{"formula": "NH₂/H-terminated Si(100)-(2×1) (one of each per dimer, all NH₂ on one side of the row)", "case": "etch step (*Si)2(*SiH)Si(NH2) + HBr(g) → (*Si)2SiBr(NH2) + *SiH2 (HBr breaking the Si-Si dimer bond), 1.18 nm² surface cell", "xc": "r²SCAN+rVV10", "remark": "its k-points omit Γ, so the gap may be too wide", "calculated gap of the thin slab with its surface states (before the step) [eV]": 1.52, "calculated gap of the thin slab with its surface states (at the transition state) [eV]": 1.60, "calculated gap of the thin slab with its surface states (with the products adsorbed) [eV]": 1.61}
{"formula": "OH-terminated α-quartz SiO₂(0001) (geminal silanols, 9.7 OH/nm²)", "case": "etch step (*O)SiF3 + HBr(g) → *OH + SiBrF3(g) (HBr breaking the last Si-O back bond; once the site has reacted with 1 HF), 1.44 nm² surface cell", "xc": "HSE06-D3(BJ)//r²SCAN+rVV10", "calculated gap of the thin slab with its surface states (before the step) [eV]": 7.45, "highest occupied level of the slab (before the step, relative to vacuum) [eV]": -9.12, "lowest unoccupied level of the slab (before the step, relative to vacuum) [eV]": -1.66, "calculated gap of the thin slab with its surface states (at the transition state) [eV]": 6.33, "calculated gap of the thin slab with its surface states (after the step, with any gaseous product gone) [eV]": 7.41, "highest occupied level of the slab (after the step, with any gaseous product gone, relative to vacuum) [eV]": -9.05}
{"formula": "a-Si₃N₄ surface at coverages of 4.3 nm⁻² for NH₂ and 4.3 nm⁻² for NH", "case": "etch step (*N)3Si(NH2) + HCl(g) → (*N)3SiCl + NH3(g) (HCl replacing NH2), at the silicon atom originally bound to nitrogen at 1.72, 1.75, 1.77 and 1.77 Å, with the 1.72 Å bond being cleaved, 1.16 nm² slab model", "xc": "r²SCAN+rVV10", "remark": "its edge-sharing tetrahedra may be unusually reactive; one patch of a glass that a learned potential made; one site of one small amorphous model; the surface is metastable, as it has a lower form", "calculated gap of the thin slab with its surface states (after the step, with any gaseous product gone) [eV]": 3.86}